First-principles data

| Formula | Space group | System | Method | Average outward relaxation of the first-neighbor shell around the defect [Å] | Maximum change in position of a host atom [Å] |
|---|---|---|---|---|---|
| Ni₃Si₄ | P1̄ | neutral missing Ni atom (VNi) (10-fold site), simulation box of 35 atoms | r2SCAN | -0.061 | 0.176 |
| CdZn3SnO6 | R3m | neutral O vacancy (next to 1 Zn), 33-atom cell | r2SCAN | 0.012 | 0.812 |